Simulation summary

When diamond (Fd-3m) with N on 0.781% of the C sites (1.4×10²¹ cm⁻³) (periodic array of neutral dopants, at the undoped r2SCAN lattice, site symmetry 3m, no spin-orbit coupling) is calculated with LAK on r2SCAN geometries (remark: not checked against measurements), the N contribution to the conduction band minimum is 4.0 % and the CB edge exchange splitting (minority spin minus majority spin) is -0.178 eV.
When Si3Ge (P-4m2) doped with nitrogen to 7.5×10²⁰ cm⁻³ (2.08% of the silicon sites) (ordered alloy, periodic array of neutral dopants, site beside 4 Si, at the undoped r2SCAN lattice, site symmetry m, no spin-orbit coupling) is calculated with TASK on r2SCAN geometries (remark: not checked against measurements), the N contribution to the conduction band minimum is 0.1 % and the CB edge exchange splitting (minority spin minus majority spin) is 0.021 eV.
We ran HSE06 on r2SCAN geometries on SiGe:N (F-43m, [N] = 1.5×10²¹ cm⁻³, 6.25% of the Ge sublattice) (ordered alloy, periodic array of neutral dopants, at the undoped r2SCAN lattice, site symmetry 3m, no spin-orbit coupling) (remark: not checked against measurements; another form is close in energy, and other methods may prefer it) and found that its N contribution to the conduction band minimum is 5.1 % and its CB edge exchange splitting (minority spin minus majority spin) is -0.236 eV.
We ran LAK on r2SCAN geometries on N-doped Si3Ge (P-4m2, 1.5×10²¹ cm⁻³, 4.17% of Si sites substituted) (ordered alloy, periodic array of neutral dopants, site beside 4 Si, at the undoped r2SCAN lattice, site symmetry m, no spin-orbit coupling) (remark: not checked against measurements; another form is close in energy, and other methods may prefer it) and found that its N contribution to the conduction band minimum is 0.0 % and its CB edge exchange splitting (minority spin minus majority spin) is 0.017 eV.